Computed values

We ran HSE06 on a random solid solution of V0.75Mn0.25O2 (Pmma, no. 51) and found that its calculated band gap is 1.50 eV.